Simulation summary

r2SCAN+rVV10 run on CsAsS (C2/m, #12) finished: VBM-referenced center of mass of the occupied S 3p partial DOS = -2.16 eV
r2SCAN run on Co2YB2C (I4/mmm, #139) finished: absorptive part of the interband relative permittivity at 0.5 eV = 23, absorptive part of the interband relative permittivity at 0.75 eV = 40, absorptive part of the interband relative permittivity at 1 eV = 30, absorptive part of the interband relative permittivity at 1.25 eV = 34, absorptive part of the interband relative permittivity at 1.5 eV = 29, absorptive part of the interband relative permittivity at 2 eV = 26
r2SCAN + SOC run on KBrCl6 (C2/m) finished: r²SCAN bandgap including SOC = 2.13 eV
r2SCAN+rVV10 shifted to the HSE06 gap run on MgSrBaSe3 (Pnma, #62) finished: refractive index extrapolated to infinite wavelength = 2.25, electronic dielectric constant = 5.05, optical constant n at 589 nm = 2.36, static electronic birefringence = 0.008, double refraction for 589 nm light = 0.005, reciprocal dispersive power = 15